DFT-HSE06 gives the (100) surface plane of cesium sodium mercury telluride CsNaHgTe2 (I-4m2) (thickness t = 11.9 Å) a mean nearest-neighbour distance of 3.073 Å, a slab thickness between the outermost nuclei of 11.68 Å and a closest atom–atom distance of 2.760 Å. DFT-r2SCAN predicts that the (010) surface plane of intermetallic Ru2CuAl3 (Cmmm) (thickness t = 18.7 Å) has a mean nearest-neighbour distance of 2.528 Å, a slab thickness between the outermost nuclei of 17.00 Å and a closest atom–atom distance of 2.451 Å. DFT-r2SCAN gives the (100) surface plane of intermetallic Au3Ag7 (C2/m) (thickness t = 14.4 Å) a mean nearest-neighbour distance of 2.843 Å, a slab thickness between the outermost nuclei of 12.93 Å and a closest atom–atom distance of 2.801 Å. DFT-HSE06 predicts that the (010) surface plane of β-NaFeO2-type CdGeN2 (thickness t = 10.3 Å) has a mean nearest-neighbour distance of 1.915 Å, a slab thickness between the outermost nuclei of 9.150 Å and a closest atom–atom distance of 1.755 Å. DFT-HSE06 predicts that the (11-20) surface plane of intermetallic KLi2AcBi2 (P-3m1) (thickness t = 9.8 Å) has a mean nearest-neighbour distance of 3.002 Å, a slab thickness between the outermost nuclei of 8.345 Å and a closest atom–atom distance of 2.712 Å. DFT-r2SCAN predicts that the (010) surface plane of ordered Ga0.5Al0.5BP2 (Cm) (thickness t = 7.0 Å) has a mean nearest-neighbour distance of 2.046 Å, a slab thickness between the outermost nuclei of 5.895 Å and a closest atom–atom distance of 1.913 Å. DFT-PBEsol predicts that the (110) surface plane of rubidium cobalt oxide Rb2CoO3 (Cmce) (thickness t = 7.8 Å) (remark: not the ground state) has a mean nearest-neighbour distance of 2.044 Å, a slab thickness between the outermost nuclei of 7.560 Å and a closest atom–atom distance of 1.634 Å. DFT-r2SCAN predicts that the (100) surface of NbW4Mo (C2/m) (7.8 Å film) has a mean nearest-neighbour distance of 2.593 Å, a slab thickness between the outermost nuclei of 6.166 Å and a closest atom–atom distance of 2.547 Å.